{"compound": "β-Ga2O3", "space_group": "C2/m", "system": "Fe on Ga's site next to S on O's site, charge 0, spin 5/2, on the O site with 3 Ga at a mean 1.91 Å and the Ga site with 6 O at a mean 2.00 Å, about C1 symmetry, nucleus: Ga with 4 O at 1.83 to 1.86 Å, 3.35 Å from the atom with the most spin", "method": "PBEsol on HSE06 geometries", "⁶⁹Ga nuclear quadrupole coupling eQV_zz/h [MHz]": -14.3, "N↑ − N↓ in the atom's Voronoi cell [electrons]": 0.010}
{"compound": "wurtzite gallium mononitride", "space_group": "P6₃mc", "system": "pair made of Fe substituting for Ga and As substituting for N, charge -1, spin 2, about C1 symmetry, nucleus: Ga with 4 N at 1.90 to 1.96 Å, 3.23 Å from the atom with the most spin", "method": "DD-PBE0 on HSE06 geometries", "⁶⁹Ga nuclear quadrupole coupling eQV_zz/h [MHz]": -12.9, "N↑ − N↓ in the atom's Voronoi cell [electrons]": 0.008}